Calculated properties

RPBE//r²SCAN+rVV10 run on 4H-SiC(000-1), with one H on each top C atom, after adsorbing 6.1 H per nm², removal of one surface atom as CH4(g), 0.98 nm² cell (remark: not checked against measurements; a rebuilt layer, which a real surface needn't reach; an upper bound; on the hexagonally stacked one of this polytype's two terraces) finished: lowest removal energy found among the sites, with any ligands supplied by the surface = 2.55 eV
HSE06//r²SCAN+rVV10 run on anatase TiO2(001) after O-to-Br exchange of 5.5 O atoms/nm² (2 Br per O removed), starting from the clean surface, removal of one surface atom as TiBr4(g), cell area 1.28 nm² (remark: not checked against measurements; a rebuilt layer, which a real surface needn't reach; an upper bound; the starting surface has a lower form) finished: lowest removal energy found among the sites, with any ligands supplied by the surface = -0.37 eV